Simulation summary

[LAK] Al3As2P (space group P3m1), neutral P-on-Al antisite defect (P_Al) (next to 3 As and 1 P), +1.2% biaxial strain in the (0001) plane (cubic {111}), 24-atom supercell (remark: doubtful): calculated widest gap near the Fermi level = 0.582 eV
[DFT (PBEsol)] YbH2 (space group Pnma) (remark: 4f levels left out): calculated widest gap near the Fermi level = 2.558 eV, calculated gap between filled and empty levels = 2.558 eV
[PW91] BiSbSeTe2, As replacing Se (As_Se) in a sheet, 1/4 substitution: calculated widest gap near the Fermi level = 0.529 eV, calculated gap between filled and empty levels = 0.000 eV
[PBE0] Ge3Si2Sn (space group P3m1), neutral Sn-on-Ge antisite defect (Sn_Ge) (site 1 of 6), calculated in a cell of 48 atoms (remark: doubtful): calculated widest gap near the Fermi level = 0.263 eV, calculated gap between filled and empty levels = 0.263 eV